Simulation summary

Q: What does PBEsol ΔSCF on r2SCAN+rVV10 geometries give for a Ge atom (bonded to 4 Cl, and to Ir of the surface) of intact adsorbed GeCl4 on bare Ir(111) slab (surface coverage 0.98 nm⁻²) (remark: not checked against measurements; partly dissociated, with a bond stretched by over 18%; a 3p hole stands in for the 3d one; at best metastable, as a reacted form is lower)?
A: The core-level Ge 3d5/2 binding-energy shift (relative to Ge bonded to 4 Cl in gaseous GeCl4, after adding the adsorbate-free surface's work function) is -3.45 eV.